First-principles data

According to r²SCAN, Y2Pt5Cu5 [Pmmm] has a real part of the dielectric function at 633 nm of -8.9 and an Im(ε) at 633 nm of 17.